Within r²SCAN-D4//ωB97X-D3(BJ), the gas-phase dissociation NbF5(OMe2) → NbF5 + Me2O (remark: not checked against measurements) is found to have a BDE(0 K) of 0.96 eV.
Within r²SCAN-D4//ωB97X-D3(BJ), an intermediate of the gas-phase ligand exchange Ni(acac)2 + SiCl4 → Ni(acac)Cl + SiCl3OC(CH3)(CHC(CH3)(O)) (triplet, with both the old and the new bonds; acac: acetylacetonate) (remark: not checked against measurements; a ground state's spin is unsure) is found to have an enthalpy minus the summed enthalpies of the isolated reactants, all at 298 K of -26.6 kJ mol⁻¹.
the reaction Al(dmap)(CH3)2* → Al(dmap)(CH3)* + CH3* on Al-terminated NiAl(100) (dmap: 1-dimethylamino-2-propoxide) was studied in harmonic transition-state theory on optB88-vdW//rev-vdW-DF2 (remark: the same calculation in rev-vdW-DF2 missed its lab check on barriers; no saddle, as the path falls straight to the products), where its log10 of the forward rate coefficient in s⁻¹ at 200 °C equals 12.7, its log10 of the forward rate coefficient in s⁻¹ at 300 °C equals 12.7, its log10 of the forward rate coefficient in s⁻¹ at 400 °C equals 12.7, its log10 of the reverse rate constant in s⁻¹ at 300 °C, per site at unit coverages equals 7.1 and its log10 of the reactive sticking coefficient at 300 °C equals 0.0.
Within r²SCAN+rVV10, defective SrZrO3 in the perovskite structure with 1 Sr vacancy and 2 Zr-site Nb per 8 f.u. (most stable configuration found, fully relaxed cell, P1 symmetry) (remark: not checked against measurements) is found to have an effective number of nearest neighbors around Zr of 5.9, a max. Zr displacement from ideal site of 0.08 Å, an average bond length d_av of Nb of 1.995 Å, a minimum Nb bond distance d_min of 1.944 Å, an effective number of nearest neighbors around Nb of 6 and a max. Nb displacement from ideal site of 0.04 Å.
Within ωB97X-D3(BJ), the gas-phase protolysis Pt(MeCp)(CH3)(NH2)2 + NH3 → Pt(MeCp)(NH2)3 + CH4 is found to have an entropy of activation at 298 K with respect to the free reactants (singlet channel, 1 bar standard state) of -158.2 J/(mol K) and a zero-point energy of the singlet transition state relative to the separated reactants of -4.2 kJ mol⁻¹.
An O atom (bonded to 4 Zn; 3.48 Å from the defect) at interstitial H (charge -1; as H on metal; nearest metals Zn at 1.6 Å, Zn at 1.8 Å, Ga at 2.5 Å, Zn at 3.1 Å and Zn at 3.3 Å) in a-In–Ga–Zn–O with cation ratio In:Ga:Zn = 1:3:6 was studied in r2SCAN meta-GGA (remark: such values missed their lab check; a learned potential made the glass; usually not the lowest form at this charge), where its ¹⁷O C_Q equals 1.03 MHz and its asymmetry parameter of the nuclear quadrupole interaction equals 0.18.
Within r²SCAN+rVV10, a single Mo adatom on Ag(111) under 1.5% of biaxial compression (remark: not checked against measurements) is found to have a hopping diffusion barrier E_hop along the lowest-barrier direction of 0.030 eV.
the reaction N2* → 2 N* on Si-terminated tetragonal WSi2(112) precovered with 14.5 Si per nm² (1.24 nm² surface supercell) was studied in optB88-vdW//rev-vdW-DF2 (remark: the same calculation in rev-vdW-DF2 missed its lab check on clean surfaces' barriers; the barrier may be far too high, as the path may not begin at the reactant's lowest pose; the search may have missed a lower arrangement of the layer), where its reverse activation energy relative to the separately adsorbed products equals 4.05 eV, its apparent activation energy relative to the gas-phase reactant equals 0.57 eV and its difference in gas-referenced transition-state energy between the covered and clean surfaces (covered − clean) equals -0.32 eV.